First-principles data

With r²SCAN+rVV10, we obtain for the reaction O-SiH(NMe2)2* + NH2 → O-Si(NMe2)2* + NH3 (hydrogen abstraction by a radical; following O-H* + SiH(NMe2)3 → O-SiH(NMe2)2* + HNMe2; the grafted Si is bonded to one O of the surface) on α-cristobalite SiO2(101) with a single-silanol surface concentration of 4.9 × 10¹⁴ cm⁻² (lateral cell size 1.63 nm²) a change in zero-point energy from the adsorbed initial state to the transition state of -0.02 eV, a vibrational zero-point contribution to the saddle-point energy relative to the reactants at infinite separation of 0.07 eV and a zero-point contribution to the reaction energy, with reactants and products each at infinite separation of 0.16 eV.
With r²SCAN+rVV10, we obtain for the reaction GeCl4(g) → GeCl3* + Cl* (dissociative adsorption) at two top atoms that surface each other across a trough (bare Si and bare Si) on hydrogen-passivated silicon (110) surface outside the reaction site (lateral cell area of 1.25 nm²) a change in activation energy on including ZPE, with the adsorbed state as the initial state of -0.02 eV, a change in the transition-state energy on including ZPE, versus separated reactants of -0.01 eV, a zero-point energy correction to the adsorption energy before reaction of 0.01 eV and a ZPE contribution to the overall reaction energy, from the separated reactants to the product of 0.04 eV.